Benchmark for cubic PbTiO3

C11: calculated: vdW-DF 263.9 GPa; PET-OMat-S (machine-learned potential) 277.3 GPa; PBE 283.6 GPa; r²SCAN 320.3 GPa; TPSS 327.7 GPa; PET-MAD-S 1.6+D3(BJ) (machine-learned potential) 305.1 GPa; SevenNet-l3i5 (machine-learned potential) 281.6 GPa; r2SCAN+SOC 333.1 GPa; PBEsol 318.2 GPa; PET-OMAD-S (machine-learned potential) 294.8 GPa; SevenNet-0 (machine-learned potential) 279.8 GPa; LDA 347.4 GPa; optB88-vdW 288.4 GPa; PBE+U 280.3 GPa | measured: 234 GPa (cubic paraelectric, 783 K)
Lattice constant a: calculated: PBE 3.967 Å; PBEsol 3.92 Å; r²SCAN 3.94 Å; LDA 3.889 Å | measured: 3.96 Å (cubic perovskite); 3.961 Å (cubic perovskite); 3.97 Å (cubic)
C44: calculated: LDA 104 GPa; PW91 97.96 GPa; SevenNet-0 (machine-learned potential) 85 GPa; PET-MAD-S 1.6+D3(BJ) (machine-learned potential) 104.2 GPa; PET-MAD-S 1.6 (machine-learned potential) 102.4 GPa; vdW-DF2 95.71 GPa; BLYP 100.3 GPa; PBE 97.16 GPa; r2SCAN+SOC 108.4 GPa; PBEsol+U 96.87 GPa; PBEsol 100.6 GPa; PET-OMAD-S (machine-learned potential) 93.35 GPa; r²SCAN 108.8 GPa; PET-OMat-S (machine-learned potential) 95.48 GPa | measured: 62 GPa (cubic paraelectric, 783 K)